compound	space group	case	method	remark	result
monoclinic HfO2	P21/c	Au on Hf's site	DD-RSH-CAM	spin-orbit coupling matters here, and is left out; less sure for a partly filled d or f shell	E(+1/-1) - E_VBM 1.86 eV; E_CBM - E(+1/-1) 4.92 eV; E(-1/-2) - E_VBM 3.83 eV; E_CBM - E(-1/-2) 2.95 eV; E(-2/-3) - E_VBM 4.30 eV; E_CBM - E(-2/-3) 2.48 eV
one Na atom on suspended single-layer 1H-WSe₂ containing one W vacancy	-	adsorption site on approach from below	r²SCAN+rVV10	-	Q_B(Na) 0.89 e; Hirshfeld moment on Na 0.00 μ_B; total spin magnetic moment 1 μ_B; shortest Na-Se distance 2.80 Å